Ti(NMe2)4 adsorbed on fluorinated β-Ga2O3(010), with 2.9 terminal F and 8.7 bridging F per nm², intact molecule, surface coverage 0.73 nm^-2
functional: r²SCAN+rVV10
remark: the surface is metastable, as it has a lower form
length of the shortest adsorbate-to-surface Ti-F bond: 2.05 Å
length of the shortest adsorbate-to-surface N-Ga bond: 2.01 Å
largest-magnitude change in Ti-N bond length on adsorption (signed): 0.226 Å
largest-magnitude change in C-N bond length on adsorption (signed): 0.060 Å
largest-magnitude change in C-H bond length on adsorption (signed): -0.017 Å